Calculated properties

BaMgZnGa2 (#5) was studied in MS-PBEl, where its density of states within about 0.4 eV of the Fermi energy equals 0.449 states/eV per atom.

Within WC, Zr2VAl3 (#166) (non-spin-polarized) is found to have a density of states within about 0.4 eV of the Fermi energy of 0.908 states/eV per atom.

Within DFT-HSE06, NaV2S2O (#123) is found to have a density of states within about 0.4 eV of the Fermi energy of 0.139 states/eV per atom and a maximum spin magnetic moment on a single atom of 1.807 Bohr magnetons.

Within DFT-r2SCAN, Ba3SrMn2O6 (#5) (in the Ba3SrCu2O6 lattice) is found to have a density of states within about 0.4 eV of the Fermi energy of 0.110 states/eV per atom, a spin polarization P close to the Fermi level of -5.12 % and a maximum spin magnetic moment on a single atom of 3.557 Bohr magnetons.

Within DFT-r2SCAN, MnB2 (#191) (uniaxially strained by -1.2% along [0001]) is found to have a density of states within about 0.4 eV of the Fermi energy of 0.141 states/eV per atom, a maximum spin magnetic moment on a single atom of 2.949 Bohr magnetons, a local orbital moment on the most magnetic species of 0.005 Bohr magnetons, a total energy per atom referenced to zero strain of 1.057 meV atom⁻¹ and an applied uniaxial stress (σ > 0 for tension) of -3.665 GPa. In experiments on unstrained MnB2 (P6/mmm), the ordered moment is 2.6 μB (for Mn, 77 K).

Within WC, Co3PdTe8 (#12) (uniaxially strained by +1.6% along [010], zero transverse strain) is found to have a density of states within about 0.4 eV of the Fermi energy of 0.621 states/eV per atom.

Within DFT-PBEsol, Mg2Pt4AlGa3 (C2/c) is found to have a density of states within about 0.4 eV of the Fermi energy of 0.338 states/eV per atom and a configurational energy (Fmm2 ordering taken as zero) of -0.976 meV atom⁻¹.

Within rev-vdW-DF2, TaCoTe2 (#14) (under 6 GPa) is found to have a density of states within about 0.4 eV of the Fermi energy of 0.728 states/eV per atom.

Within MS-PBEl, SrMgNiPdSi2 (#11) is found to have a density of states within about 0.4 eV of the Fermi energy of 0.422 states/eV per atom.

Within DFT (LDA), VWS3Se (P3m1) (at 8 GPa) is found to have a density of states within about 0.4 eV of the Fermi energy of 0.422 states/eV per atom and a maximum spin magnetic moment on a single atom of 0.027 Bohr magnetons.

Within DFT-r2SCAN, La2CoGa8 (#123) (in the Lu2CoGa8 lattice) is found to have a density of states within about 0.4 eV of the Fermi energy of 0.327 states/eV per atom.

Within DFT-PBEsol, HfCo2Sn (#131) (opposite spins on successive (100) layers) is found to have a density of states within about 0.4 eV of the Fermi energy of 0.893 states/eV per atom, a maximum spin magnetic moment on a single atom of 0.000 Bohr magnetons and a ΔE vs. the FM-initialized calculation of -1.10 meV per Co atom.

Within mTASK, Pb5Si4C3 (#6) is found to have a density of states within about 0.4 eV of the Fermi energy of 0.212 states/eV per atom.

Within r2SCAN+rVV10, V2FePt9 (#123) is found to have a density of states within about 0.4 eV of the Fermi energy of 0.867 states/eV per atom, a spin polarization P close to the Fermi level of 27.02 % and a maximum spin magnetic moment on a single atom of 3.628 Bohr magnetons.

ordered Ag2In0.5Ga0.5 (#63) ((100)-plane biaxial strain: -1.5%) was studied in r2SCAN+SOC, where its density of states within about 0.4 eV of the Fermi energy equals 0.217 states/eV per atom.

Within r2SCAN+rVV10, Hf6Co4Cu5Au (Amm2) is found to have a density of states within about 0.4 eV of the Fermi energy of 0.677 states/eV per atom.